First-principles data

Within r²SCAN, Zn segregated at the Σ5 (210)[001] symmetric tilt grain boundary in fcc Ir (Ir substitutional site, 1.8 Å off the boundary plane, 1 solute/0.83 nm²) (remark: this method missed its lab check) is found to have a segregation energy from a substitutional site in bulk Ir (negative if bound) of -0.10 eV.